Calculated properties

compound, space group, functional, volume per atom [Å³ per atom]
ordered AlAs₀.₂₅Sb₀.₇₅, "I4̄2m, No. 121", DFT-HSE06, 27.6